First-principles data

Within r2SCAN, monoclinic AsAuSi (space group C2, No. 5) is found to have a modulus of rigidity (G) of 43.4 GPa, a Young's modulus (Y) of 111 GPa, a Poisson coefficient of 0.29, a mass density of 8.02 g/cm^3, a bulk modulus −V(∂P/∂V) of 72.4 GPa and a Ranganathan–Ostoja-Starzewski anisotropy index of 2.8.
Within r2SCAN, orthorhombic Al4PdPtY2 (space group Amm2, No. 38) is found to have a modulus of rigidity (G) of 57.8 GPa, a Young's modulus (Y) of 145 GPa, a Poisson coefficient of 0.26, a mass density of 6.41 g/cm^3, a bulk modulus −V(∂P/∂V) of 95.5 GPa and a Ranganathan–Ostoja-Starzewski anisotropy index of 0.64.